Simulation summary

formula & symmetry & functional & remark & result \\
\hline
GeSn$_{2}$SiO$_{8}$ & Cmm2, no. 35 & r²SCAN & - & direction-averaged hole mass m$_{h}$ (harmonic mean) 1.517 m_0; Voigt–Reuss–Hill shear modulus 129.3 GPa; VRH Young's modulus 327.9 GPa; ν$_{H}$ 0.268; polycrystalline longitudinal sound velocity 8.059 km/s \\
RbKZn2As2 & P-3m1 & vdW-DF3-opt2 & doubtful: the gap is so narrow that the bands may be inverted & direction-averaged hole mass m$_{h}$ (harmonic mean) 0.049 m_0 \\
AuScTe$_{2}$ & R$\bar{3}$m, no. 166 & SCAN & - & direction-averaged hole mass m$_{h}$ (harmonic mean) 0.247 m_0 \\
NaAgC2 & P4/mmm & mBJ & - & direction-averaged hole mass m$_{h}$ (harmonic mean) 1.099 m_0 \\
In$_{3}$AsS$_{3}$ & Cm, no. 8 & MS-PBEl & - & direction-averaged hole mass m$_{h}$ (harmonic mean) 0.641 m_0 \\
HfLiNO & Pmmn, no. 59 & GGA-PBEsol & doubtful & direction-averaged hole mass m$_{h}$ (harmonic mean) 0.423 m_0 \\
Ga$_{2}$I$_{3}$Br & C2, no. 5 & HSE06+D3(BJ) & - & direction-averaged hole mass m$_{h}$ (harmonic mean) 0.800 m_0; Voigt–Reuss–Hill shear modulus 6.63 GPa; VRH Young's modulus 16.78 GPa; highest Gamma-point phonon wavenumber of the calculated cell 298.6 cm-1; mixing enthalpy with respect to C2/m GaI$_{2}$ and C2/m GaBr$_{2}$ 9.357 meV atom⁻¹; ν$_{H}$ 0.265 \\
Al$_{2}$GeO$_{5}$ & Cmcm, no. 63 & PBEsol+U & - & direction-averaged hole mass m$_{h}$ (harmonic mean) 2.153 m_0 \\
ScPSe$_{3}$ & P2$_{1}$/m, no. 11 & GGA-PBEsol & - & direction-averaged hole mass m$_{h}$ (harmonic mean) 0.445 m_0; Voigt–Reuss–Hill shear modulus 17.57 GPa; VRH Young's modulus 45.72 GPa; ν$_{H}$ 0.301; polycrystalline longitudinal sound velocity 3.641 km/s \\
TaSc$_{2}$LiO$_{6}$ & R3, no. 146 & optPBE-vdW & doubtful & direction-averaged hole mass m$_{h}$ (harmonic mean) 3.262 m_0 \\
Cu$_{2}$GeSSe$_{2}$ & Cmc2$_{1}$, no. 36 & r²SCAN & doubtful & direction-averaged hole mass m$_{h}$ (harmonic mean) 1.022 m_0 \\
BiRbK$_{2}$F$_{6}$ & R3, no. 146 & r²SCAN & doubtful & direction-averaged hole mass m$_{h}$ (harmonic mean) 7.381 m_0 \\